CaLa$_2$HfAs$_4$ [P2/m] was studied in r²SCAN+rVV10, where its partial DOS of Ca 3d states at E$_F$ per eV and Ca atom equals 0.037, its partial DOS of La 5d states at E$_F$ per eV and La atom equals 0.12, its partial DOS of La 4f states at E$_F$ per eV and La atom equals 0.032, its partial DOS of Hf 5d states at E$_F$ per eV and Hf atom equals 0.16, its partial DOS of As 4s states at E$_F$ per eV and As atom equals 0.001 and its partial DOS of As 4p states at E$_F$ per eV and As atom equals 0.11.